Simulation summary

| formula | case | theory | remark | result |
|---|---|---|---|---|
| wurtzite AlN with In on 8.33% of the cation sites | (0001) film at +2% biaxial strain, one quasi-random Al44In4N48 cell, uniform polarization reversal through the layered hexagonal structure | r2SCAN+rVV10 | - | volume per cation site (at the transition state) 19.56 Å³; c/a ratio (at the transition state) 1.377; calculated band gap (at the transition state) 3.4 eV |
| aqueous acid–base equilibrium [Pt(OH)₂(H₂O)₂] ⇌ H⁺ + [Pt(OH)₃(H₂O)]⁻ | - | LC-ωPBE-D3(BJ)/SMD//B3LYP-D4 with no outer waters and a literature proton hydration energy | the same calculation in ωB97M-V/SMD missed its lab check; the method's mean absolute error on like measurements is 4.1 log units | pKa at 25 °C 10.3 |
| gaseous AlCl2(OCH2CF3)⁻ | doublet, anion of: dichloro(2,2,2-trifluoroethoxo)aluminium | ωB97X-D3(BJ) | - | Hirshfeld charge on the Al atom 0.18 e; Hirshfeld charge on each Cl atom -0.36 e; Hirshfeld charge on the 2,2,2-trifluoroethoxo ligand -0.46 e; Hirshfeld spin population on the Al atom 0.80; Hirshfeld spin population on each Cl atom 0.08; Hirshfeld spin population on the 2,2,2-trifluoroethoxo ligand 0.05 |
| the asymmetric 26.5° grain boundary (7 -12 4)/(-13 -6 2) (Σ19) in L12 Al3Sc | - | DFT-PBEsol | not checked against measurements; a lower structure may exist; may depend on the cell's size | grain boundary energy 1.13 J/m² |